| Crystal | Symmetry | System | Functional | Mean radial shift ⟨Δr⟩ of the defect's first neighbours (negative if inward) [Å] | Maximum change in position of a host atom [Å] |
|---|---|---|---|---|---|
| ZrTi4Se10 | P-3m1 | neutral Se vacancy (site 2 of 5), 45-atom cell | r2SCAN+D3(BJ) | 0.325 | 0.354 |
| Ca2N4SnZr | P2/m, monoclinic | neutral calcium monovacancy (V_Ca) (site 1 of 2), 32-atom cell | r2SCAN | 0.121 | 0.126 |
| GaIr2 | P2/m, monoclinic | neutral iridium monovacancy (V_Ir) (next to 2 Ga and 10 Ir), 24-atom cell | r2SCAN | -0.024 | 0.157 |
| Co2AlGe | P4/mmm | neutral Ge vacancy, 32-atom cell | r2SCAN | -0.001 | 0.109 |
| Ba2ScPbO6 | Fm-3m | neutral Sc vacancy, 40-atom cell | r2SCAN | 0.096 | 0.163 |
| IrO4Ru | Cmmm, orthorhombic | neutral ruthenium antisite on the iridium site (Ru_Ir), 24-atom cell | r2SCAN | -0.015 | 0.021 |
| InPtTh | P-62m, hexagonal | neutral thorium antisite on the indium site (Th_In), 27-atom cell | r2SCAN | 0.057 | 0.138 |
| AlGa2InS6 | C2/c, monoclinic | neutral sulfur monovacancy (V_S) (next to 1 Al, 1 Ga and 1 In), 40-atom cell | r2SCAN | -0.259 | 1.335 |
| BaO3Sn2 | Pnna, orthorhombic | neutral barium monovacancy (V_Ba), 24-atom cell | r2SCAN | 0.213 | 0.597 |
| Al2Ga3In2Sb7 | Imm2, orthorhombic | neutral gallium monovacancy (V_Ga) (site 3 of 3), 28-atom cell | r2SCAN | -0.187 | 0.253 |
| MgAg5Zn2 | I4/mcm | neutral Zn vacancy, 32-atom cell | r2SCAN | -0.208 | 0.622 |
| MgPtRhSc | F-43m, cubic | neutral scandium antisite on the rhodium site (Sc_Rh), 32-atom cell | r2SCAN | 0.127 | 0.133 |